DFT (r2SCAN) predicts that Sr3BO5 (I4/mcm, no. 140) has an absorptive part of the interband relative permittivity at 0.5 eV of 8.3, an absorptive part of the interband relative permittivity at 0.75 eV of 2.3, an absorptive part of the interband relative permittivity at 1 eV of 2.4, an absorptive part of the interband relative permittivity at 1.25 eV of 1.4, an absorptive part of the interband relative permittivity at 1.5 eV of 0.80 and an absorptive part of the interband relative permittivity at 2 eV of 0.48. DFT (r2SCAN) predicts that Sr3Mg4In4 intermetallic (Immm, no. 71) has an absorptive part of the interband relative permittivity at 3 eV of 8.5 and an absorptive part of the interband relative permittivity at 5 eV of 3.4.